Calculated properties

According to RPA+rSE@PBEsol//r²SCAN+rVV10, EtOH adsorbed on aminated monoclinic HfO2(001), with 3.8 bridging NH2 and 3.8 bridging OH per nm² (coverage 0.95 per nm², intact) (remark: not checked against measurements; the surface is metastable, as it has a lower form) has an adsorption energy (negative if bound) of -1.10 eV.
According to ωB97M-V//r²SCAN+rVV10, AsH₃ on mono-H-terminated Si(100)-(2×1), both dimer atoms carrying one H each (coverage 0.85 per nm², intact) (remark: not checked against measurements) has an adsorption energy (negative if bound) of -0.24 eV.
According to ωB97M-V//r²SCAN+rVV10, tBuOH adsorbed on bare α-Al2O3(0001) (coverage 0.73 per nm², intact) has an adsorption energy (negative if bound) of -1.89 eV.
At the ωB97M-V//r²SCAN+rVV10 level, BI₃ adsorbed on the α-cristobalite SiO₂ (101) surface (4.9 single silanols nm⁻²) (coverage 0.61 per nm², intact) (remark: the same calculation in r2SCAN+rVV10 missed its lab check) shows an adsorption energy (negative if bound) of -1.09 eV.
At the r²SCAN+rVV10//rev-vdW-DF2 level, CH3CCH adsorbed on Ru(10-11) (remark: the same calculation in rev-vdW-DF2 missed its lab check) shows an adsorption energy (negative if bound) of -3.63 eV and a formation energy (against CH4(g) and H2(g)) of 1.68 eV.
According to r²SCAN+rVV10, EtI adsorbed on bare TiN(100) (coverage 0.86 per nm², intact) (remark: this method missed its lab check) has an adsorption energy (negative if bound) of -0.71 eV.
According to rev-vdW-DF2//r²SCAN+rVV10, SiH₃(NiPr₂) adsorbed on the hydroxylated (110) surface of rutile SnO₂ carrying 4.7 terminal and 4.7 bridging OH per nm² (coverage 0.78 per nm², intact) (remark: not checked against measurements; depends on the slab's thickness; at best metastable, as a reacted form is lower in r2SCAN+rVV10) has an adsorption energy (negative if bound) of -0.54 eV.
At the CCSD(T)-corrected RPA+rSE//r²SCAN+rVV10 level, H2O adsorbed on β-Si3N4(0001) with 6.0 Si-H and 6.0 NH per nm² (coverage 0.67 per nm², intact) (remark: not checked against measurements) shows an adsorption energy (negative if bound) of -0.34 eV.